Computed values

Neutral Se on the Te site (next to 2 Cd and 4 Mg) in ordered Mg$_{0.5}$Cd$_{0.5}$Se$_{0.25}$Te$_{0.75}$ in Pmmm (32-site supercell, all Δμ = 0 relative to the elemental phases) was studied in AM05 (remark: doubtful: it includes the strain energy of another functional's geometry), where its energy of formation equals -0.4 eV.